DFT results

Formula; Symmetry; System; Method; Remark; Result
L12 TaCo3; Pm-3m; substitutional Li on the Co site, 1 in 24; BLYP; -; density of states within about 0.4 eV of the Fermi energy 1.034 states/eV per atom
Y6MoO12; R-3; substitutional La on the Y site, 8.33% La; hybrid DFT (HSE06); -; "calculated largest energy gap near the Fermi level 3.742 eV; calculated energy gap between occupied and unoccupied states 3.742 eV"
MoN; P63/mmc; K substituting for Mo (site 1 of 2), 1 in 16; DFT (r2SCAN); -; density of states within about 0.4 eV of the Fermi energy 0.368 states/eV per atom
VRh; P4/mmm; (110) surface, 9.5 Å film; DFT (PBEsol); -; WF 4.6 eV
In4Ga2N5As; P1; substitutional Si on the Ga site (4-fold site), 1 in 4; r2SCAN+SOC; -; density of states within about 0.4 eV of the Fermi energy 0.112 states/eV per atom
cubic TlMnCl3; -; neutral Tl-site vacancy, 30-atom cell; DFT (PBEsol); -; "calculated largest energy gap near the Fermi level 1.571 eV; calculated energy gap between occupied and unoccupied states 0.000 eV"
LaYO2; R-3m; -; DFT (PBEsol); -; "C44 39.18 GPa; Poisson's ratio (Voigt–Reuss–Hill average) 0.314; longitudinal sound velocity vl (polycrystalline) 5.483 km s⁻¹; S-wave velocity of the polycrystalline material 2.858 km s⁻¹; θD from the mean sound velocity 348.8 K"
Ti2Au2C; R-3m; -; DFT (PBEsol); -; enthalpy of formation -0.6 eV/atom
ordered Ga0.4Al0.6; R-3m; substitutional Pb on the Al site (next to 6 Al and 6 Ga), 1 in 21; DFT (PBEsol); -; density of states within about 0.4 eV of the Fermi energy 0.377 states/eV per atom
Mo3Al2C; P4132; Zr substituting for Mo, 1 in 12; MS0; -; density of states within about 0.4 eV of the Fermi energy 0.560 states/eV per atom
SnTe2; R-3m; -; rev-vdW-DF2; -; density of states within about 0.2 eV of the Fermi energy 0.619 states/eV per atom
Zr3Pd3NiAs4; Pm; neutral Ni-on-Zr antisite defect (next to 5 As, 1 Ni and 4 Pd), 33-atom cell; DFT (PBEsol); -; density of states within about 0.4 eV of the Fermi energy 0.445 states/eV per atom
MnCoPd2Ni6; C2; -; DFT (PBEsol); -; "mean Co–neighbor distance (12 nearest neighbors) 2.552 Å; mean Mn–neighbor distance (12 nearest neighbors) 2.557 Å"
KMnF3; -; (100)-cut slab, about 9 Å thick; DFT (r2SCAN); not the ground state; largest single-site spin moment (m_max) 4.416 Bohr magnetons
NbMoN; P3m1; neutral native Nb interstitial, 27-atom cell, from the pure elements; DFT (r2SCAN); doubtful: two programs disagree under PBEsol; ΔEf 4.5 eV
Ba2CaF6; Immm; -; HISS; doubtful; direction-averaged hole mass mh (harmonic mean) 3.918 m_0
TaIrRh; P6_3/mmc; neutral Rh-site vacancy, 36-atom cell; hybrid DFT (HSE06); -; density of states within about 0.4 eV of the Fermi energy 0.448 states/eV per atom
In2GaAl3As6; P31m; neutral In-on-Al antisite, 36-atom cell, from the pure elements; DFT (PBEsol); -; ΔEf 0.5 eV
Sr2Au2Ge3; Cmcm; -; PET-OMat-S (machine-learned potential); -; enthalpy of formation -0.6 eV/atom
BaZnSn; P6_3/mmc; (11-20)-oriented surface, 4.6 Å film; DFT (r2SCAN); -; surface energy 0.7 J m⁻²
Hf3TiSe4Te4; P3m1; substitutional P on the Se site (site 3 of 4), 1 in 12; PET-OMat-S (machine-learned potential); doubtful: it includes the strain energy of another functional's geometry; substitution energy 1.3 eV
LiLa2FeO6; R-3; substitutional Hf on the La site, 1 in 8; hybrid DFT (HSE06); "not the ground state; doubtful: it includes the strain energy of another functional's geometry"; substitution energy -0.3 eV
PdAuBi6; R-3; (11-20) surface, 10.5 Å film; HISS; -; density of states within about 0.2 eV of the Fermi energy 0.318 states/eV per atom
RbH3O2; Cc; P substituting for O (3-fold site), 1 in 12; mBJ; -; "net μ_spin per cell 1 Bohr magnetons; largest single-site spin moment (m_max) 0.395 Bohr magnetons"